Simulation summary

formula & functional & remark & calculated band gap [eV] \\
\hline
zircon-type HoPO$_4$ & DFT-HSE06 & 4f levels left out & 8.1 \\